Q: What does DFT (r2SCAN) give for Ag2CdZn3Ga2S8 in P1 (remark: signs depend on the cell's orientation)?
A: The piezoelectric tensor component e11 is 0.27 C/m2, the piezoelectric tensor component e12 is -0.19 C/m2, the piezoelectric tensor component e13 is -0.17 C/m2, the piezoelectric tensor component e14 is 0.00 C/m2, the piezoelectric tensor component e15 is -0.01 C/m2 and the piezoelectric tensor component e16 is 0.00 C/m2.

Q: What does r2SCAN+rVV10 and r2SCAN give for Ba4Si2Te5Se3 in P1 (remark: signs depend on the cell's orientation)?
A: The piezoelectric tensor component e31 is 0.00 C/m2, the piezoelectric tensor component e32 is -0.01 C/m2, the piezoelectric tensor component e33 is -0.05 C/m2, the piezoelectric tensor component e34 is 0.00 C/m2, the piezoelectric tensor component e35 is 0.05 C/m2 and the piezoelectric tensor component e36 is 0.01 C/m2.

Q: What does DFT (r2SCAN) give for MgCdSi₂As₄ in No. 82 (remark: signs depend on the cell's orientation)?
A: The piezoelectric tensor component e14 is 0.11 C/m2, the piezoelectric tensor component e15 is 0.03 C/m2, the piezoelectric tensor component e31 is 0.06 C/m2 and the piezoelectric tensor component e36 is 0.04 C/m2.

Q: What does DFT (r2SCAN) give for Al₂CS in No. 122 (remark: signs depend on the cell's orientation)?
A: The piezoelectric tensor component e14 is 0.04 C/m2 and the piezoelectric tensor component e36 is 0.15 C/m2.

Task: estimate the r2SCAN+U and HSE06 result for Sr₄LaMn₅O₁₃ in No. 6 (remark: signs depend on the cell's orientation).
Answer: piezoelectric tensor component e31 -0.03 C/m2, piezoelectric tensor component e32 -0.03 C/m2, piezoelectric tensor component e33 0.19 C/m2 and piezoelectric tensor component e35 0.00 C/m2

Q: What does r2SCAN+U and HSE06 give for nickel tantalate in No. 150 (remark: signs depend on the cell's orientation)?
A: The piezoelectric tensor component e11 is 0.06 C/m2 and the piezoelectric tensor component e14 is 0.82 C/m2.

Q: What does DFT (r2SCAN) give for SrCaGa₄O₈ in No. 44 (remark: signs depend on the cell's orientation)?
A: The piezoelectric tensor component e15 is -0.01 C/m2, the piezoelectric tensor component e24 is -0.61 C/m2, the piezoelectric tensor component e31 is 0.11 C/m2, the piezoelectric tensor component e32 is 0.31 C/m2 and the piezoelectric tensor component e33 is -1.35 C/m2.

Task: estimate the DFT (r2SCAN) result for MgCd₄O₅ in No. 82 (remark: signs depend on the cell's orientation).
Answer: piezoelectric tensor component e14 0.72 C/m2, piezoelectric tensor component e15 0.53 C/m2, piezoelectric tensor component e31 0.52 C/m2 and piezoelectric tensor component e36 0.69 C/m2

Task: estimate the DFT (r2SCAN) result for HoAgSe₂ in No. 19 (remark: signs depend on the cell's orientation).
Answer: piezoelectric tensor component e14 -0.03 C/m2, piezoelectric tensor component e25 0.04 C/m2 and piezoelectric tensor component e36 0.12 C/m2

Task: estimate the DFT (r2SCAN) result for KBa₂P₅O₁₅ in No. 7 (remark: signs depend on the cell's orientation).
Answer: piezoelectric tensor component e31 0.09 C/m2, piezoelectric tensor component e32 -0.08 C/m2, piezoelectric tensor component e33 -0.31 C/m2 and piezoelectric tensor component e35 -0.02 C/m2

Task: estimate the r2SCAN+rVV10 and r2SCAN result for HoAgTe2 in P-421m (remark: signs depend on the cell's orientation).
Answer: piezoelectric tensor component e14 -0.11 C/m2 and piezoelectric tensor component e36 -0.58 C/m2

Q: What does DFT (r2SCAN) give for Zn₂MoO₄(SeO₃) in No. 4 (remark: signs depend on the cell's orientation)?
A: The piezoelectric tensor component e34 is -0.07 C/m2 and the piezoelectric tensor component e36 is 0.14 C/m2.